Computed values

CH4/Si(111):H, with each top-layer Si bonded to a single H, coverage 0.87 per nm², intact by rev-vdW-DF2//r2SCAN+rVV10 (remark: not checked against measurements) -> E_slab+ads − E_slab − E_ads,free -0.09 eV
amorphous InGaZnO4 with a low mass density of 4.75 g cm⁻³, O atom (bonded to 2 In and 1 Ga; 3.78 Å from the defect) at interstitial H (charge -1; as H on metal; nearest metals In at 1.7 Å, Zn at 2.8 Å, Ga at 3.6 Å and Ga at 3.8 Å) by LAK on r2SCAN geometries (remark: such values missed their lab check; a learned potential made the glass; usually not the lowest form at this charge) -> ¹⁷O NMR quadrupolar coupling parameter C_Q 4.08 MHz
aqueous cleavage of the Si-O bond of Si(OSi(OH)3)(OH)2-OSi(OH)3 (a cluster model of SiO2) by water, 3 further explicit waters, in pure water, associative path by ωB97M-V/SMD//B3LYP-D4 (remark: this method missed its lab check) -> electronic energy of the entrance-channel complex relative to the separated-reactant asymptote -63.7 kJ/mol, electronic energy of TS1 (Si–O bond formation and 2 H transfers) relative to the separated reactants 8.6 kJ/mol, electronic energy change from the separated reactants to the first intermediate (adduct) 4.9 kJ/mol, Eel(TS2, H transfer) − Eel(separated reactants) 20.5 kJ/mol, electronic energy change on forming the second intermediate (an adduct) from the isolated reactants 9.7 kJ/mol, E_elec(PC) rel. to isolated reactants -45.0 kJ/mol
lone Al atom on a substrate-free pristine 1T-HfSe2 single layer, where it lands by r2SCAN+rVV10 (remark: this method missed its lab check) -> distance of the atom from the monolayer mid-plane 3.22 Å